SnSi2Ge3 in Cm, -1% (001) biaxial strain / DFT (r2SCAN) / volume 23 Å3/atom
GaIn2Zn3Pd3Rh3 in Cmm2 / hybrid DFT (HSE06) (remark: doubtful: the cell and its end members may not have kept one structure) / enthalpy of mixing ΔH_mix from the P4mm end members RhPdZnGa and RhPdZnIn 16.78 meV atom⁻¹
ordered CuS0.25Se0.25Te0.5 in P3m1 / DFT (PBEsol) / N(E) within ~0.2 eV of E_F 0.696 states/eV per atom
Mn-Fe-Ni-Ga compound MnFeNiGa in F-43m / DFT-LDA / N(E) within ~0.2 eV of E_F 0.743 states/eV per atom / average Fermi velocity 1.452 10⁵ m/s / spin polarization near E_F 76.81 % / maximum site-projected spin moment 2.666 μB
AlB2-type manganese diboride, +0.75% axial strain in the [1-100] direction / DFT (r2SCAN) / a-axis length 3.021 angstrom / lattice parameter c 3.017 angstrom / ρ_calc 5.355 g/cm^3 / mean distance to the closest neighbouring atom 1.925 angstrom / shortest B–X distance (X in the first shell) 1.738 angstrom / largest B–ligand distance in the first coordination shell 1.746 angstrom; vs lab value: unstrained MnB2 (P6/mmm): a = 3.009, c = 3.039 Å; unstrained MnB2 (hexagonal, P6/mmm): density 5.34 g/cm³ (theoretical density from lattice)
SnGeSi in C2/m, -1.6% (100) biaxial strain / hybrid DFT (HSE06) / minimum optical phonon frequency ω_min at the Γ point (imaginary modes negative) 59.62 cm-1
ordered In0.5Al0.5P0.125As0.875 in R3m / AM05 / orientationally averaged effective hole mass (harmonic average) 0.161 m₀
CoSb2-type iridium dinitride, +1.5% axial strain in the [100] direction / DFT-LDA / minimum optical phonon frequency ω_min at the Γ point (imaginary modes negative) 179.2 cm-1
Al3As2N in Cmc2_1 / PET-OMAD-S (machine-learned potential) / G_VRH 47.94 GPa / modulus of elasticity (Hill average) 123.7 GPa / highest Γ-point phonon frequency of the simulation cell 608.0 cm-1 / enthalpy of mixing ΔH_mix from the P63mc end members AlN and AlAs 119.3 meV atom⁻¹ / Poisson's ratio from the Hill-averaged bulk and shear moduli 0.290 / polycrystalline longitudinal elastic wave velocity v_l 6.482 km/s
Ba-Zn-Cu compound BaZnCu2 in C2/m / DFT (PBEsol) (remark: doubtful) / N(E) within ~0.4 eV of E_F 0.525 states/eV per atom
boron monoselenide in P6_3mc / DFT-LDA / theoretical band gap 0.0 eV
Ti2TaGeSi5 in C2 / PET-MAD-S 1.6 (machine-learned potential) / G_VRH 119.7 GPa / modulus of elasticity (Hill average) 280.3 GPa / Poisson's ratio from the Hill-averaged bulk and shear moduli 0.172 / polycrystalline longitudinal elastic wave velocity v_l 6.909 km/s / speed of sound (shear waves, polycrystal) 4.351 km/s / Debye temperature Θ_D from the average sound velocity 587.5 K
Mg3BeSeTeS2 in Cm, -1.6% axial strain in the [010] direction / hybrid DFT (HSE06) / theoretical direct gap E_g,dir 3.338 eV
Al3InNSb3 in R3m / DFT (r2SCAN) (remark: without LO-TO splitting) / highest phonon wavenumber at q = 0 (without LO–TO splitting) 694 cm-1
Cs4ZnP2 in R-3m, -0.8% biaxial strain in the (0001) plane / DFT (r2SCAN) / static relative permittivity 9
alpha-elemental boron / HSE12s / theoretical band gap 2.0 eV; vs lab value: B (β (rhombohedral), R-3m): band gap 1.6 eV